Simulation summary

Calculations on Hf5NbPd2 (space group I4/mmm) with GGA-PBEsol yield a polycrystalline transverse sound velocity of 1.943 km s⁻¹ and a ΘD (elastic) of 244.1 K.

With GGA-PBEsol, we obtain for Sb2Te2SeS (space group P-1) a polycrystalline transverse sound velocity of 1.403 km s⁻¹ and a ΘD (elastic) of 152.2 K.

Calculations on LaLuSe3 (space group Pnma) with GGA-PBEsol yield a polycrystalline transverse sound velocity of 1.996 km s⁻¹ and a ΘD (elastic) of 223.1 K.

Calculations on ZnGePAs (space group Cc) with HSEsol+SOC yield a polycrystalline transverse sound velocity of 3.213 km s⁻¹ and a ΘD (elastic) of 386.0 K.

With GGA-PBEsol, we obtain for Na2Pb2Se3 (space group C2/m) a polycrystalline transverse sound velocity of 1.470 km s⁻¹ and a ΘD (elastic) of 153.8 K.

Calculations on Mg2ZnCd3O6 (space group P1) with MACE-MPA-0+D3(BJ) (machine-learned potential) yield a polycrystalline transverse sound velocity of 2.250 km s⁻¹ and a ΘD (elastic) of 313.0 K.

With GGA-PBEsol, we obtain for V2Ni (space group Fmmm) a polycrystalline transverse sound velocity of 3.134 km s⁻¹ and a ΘD (elastic) of 458.9 K.

With GGA-PBEsol, we obtain for Cu2CdSiS4 (space group Pc) a polycrystalline transverse sound velocity of 2.624 km s⁻¹ and a ΘD (elastic) of 330.4 K.

Calculations on Rb2Zn2OSe2 (space group C2/m) with GGA-PBEsol yield a polycrystalline transverse sound velocity of 1.963 km s⁻¹ and a ΘD (elastic) of 226.7 K.

With GGA-PBEsol, we obtain for ScNiRh2B2 (space group Cccm) a polycrystalline transverse sound velocity of 3.925 km s⁻¹ and a ΘD (elastic) of 573.4 K.

Calculations on GaB2N2P (space group I-4m2) with GGA-PBEsol yield a polycrystalline transverse sound velocity of 6.144 km s⁻¹ and a ΘD (elastic) of 951.5 K.

With GGA-PBEsol, we obtain for AgAlGeSe3S (space group P1) a polycrystalline transverse sound velocity of 2.037 km s⁻¹ and a ΘD (elastic) of 235.4 K.

Calculations on Ca2Sb2O7 (space group C2/m) with GGA-PBEsol yield a polycrystalline transverse sound velocity of 2.658 km s⁻¹ and a ΘD (elastic) of 352.3 K.

With PBEsol+D3(BJ), we obtain for ordered MgSnP1.5As0.5 (space group C2) a polycrystalline transverse sound velocity of 2.517 km s⁻¹ and a ΘD (elastic) of 288.2 K.

With HSE06 hybrid DFT, we obtain for Ti3ReAu2 (space group P4/mmm) a polycrystalline transverse sound velocity of 2.410 km s⁻¹ and a ΘD (elastic) of 315.6 K.

Calculations on RuNi2Al2Ge (space group I4/mmm) with GGA-PBEsol yield a polycrystalline transverse sound velocity of 2.960 km s⁻¹ and a ΘD (elastic) of 428.3 K.

Calculations on TiO2-B with r2SCAN meta-GGA yield a polycrystalline transverse sound velocity of 4.287 km s⁻¹ and a ΘD (elastic) of 627.4 K. Measurements on TiO2 (rutile, P42/mnm) find a transverse speed of sound of 5.4 km/s (single crystal) and a Debye temperature of 780.1 K (298 K, from elastic constants, Hill average of single-crystal elastic constants, ultrasonic pulse).

Calculations on GdIr3Pt2 (space group P6/mmm) with HSE06 hybrid DFT yield a polycrystalline transverse sound velocity of 2.467 km s⁻¹ and a ΘD (elastic) of 316.9 K.

With GGA-PBEsol, we obtain for ordered Mg0.2Hg0.4Zn0.4S (space group Imm2) a polycrystalline transverse sound velocity of 2.008 km s⁻¹ and a ΘD (elastic) of 239.2 K.

With MACE-MPA-0 (machine-learned potential), we obtain for Mg2OsRuO8 (space group P2) a polycrystalline transverse sound velocity of 2.991 km s⁻¹ and a ΘD (elastic) of 444.9 K.

With SevenNet-0 (machine-learned potential), we obtain for CaCdH2O2F2 (space group Pm) a polycrystalline transverse sound velocity of 2.538 km s⁻¹ and a ΘD (elastic) of 366.3 K.

Calculations on Ti3Co2IrAl6 (space group Cmmm) with PET-OMat-S (machine-learned potential) yield a polycrystalline transverse sound velocity of 3.703 km s⁻¹ and a ΘD (elastic) of 503.6 K.

With GGA-PBEsol, we obtain for CrPt5 (space group P4/mmm) a polycrystalline transverse sound velocity of 2.240 km s⁻¹ and a ΘD (elastic) of 308.0 K.

Calculations on Pd2Si (space group Immm) with GGA-PBEsol yield a polycrystalline transverse sound velocity of 2.393 km s⁻¹ and a ΘD (elastic) of 334.8 K. In experiments on Pd2Si (P-62m), the Debye temperature is 337 K (calorimetric, low-temperature specific heat).

With SevenNet-0 (machine-learned potential), we obtain for BaSr2CaTe4 (space group Cmmm) a polycrystalline transverse sound velocity of 1.734 km s⁻¹ and a ΘD (elastic) of 170.7 K.

With GGA-PBEsol, we obtain for ordered AlAs0.25P0.75 (space group Pmm2) a polycrystalline transverse sound velocity of 4.028 km s⁻¹ and a ΘD (elastic) of 483.8 K.

With GGA-PBEsol, we obtain for Ir4In4AlB (space group C2/m) a polycrystalline transverse sound velocity of 2.311 km s⁻¹ and a ΘD (elastic) of 302.2 K.

Calculations on C4Nb7Mo (space group P3m1) with PET-MAD-S 1.6 (machine-learned potential) yield a polycrystalline transverse sound velocity of 2.981 km s⁻¹ and a ΘD (elastic) of 414.5 K.

With DFT-LDA, we obtain for CdIn2GeSb2As2 (space group Fmm2) a polycrystalline transverse sound velocity of 2.080 km s⁻¹ and a ΘD (elastic) of 225.4 K.

With GGA-PBEsol, we obtain for Mg3HgO4 (space group Imm2) a polycrystalline transverse sound velocity of 2.056 km s⁻¹ and a ΘD (elastic) of 298.3 K.

With SevenNet-0 (machine-learned potential), we obtain for Ta2CrMn2Co (space group C2/m) a polycrystalline transverse sound velocity of 1.799 km s⁻¹ and a ΘD (elastic) of 256.4 K.

With GGA-PBEsol, we obtain for CsPdBr3 (space group C2/m) a polycrystalline transverse sound velocity of 0.894 km s⁻¹ and a ΘD (elastic) of 90.46 K.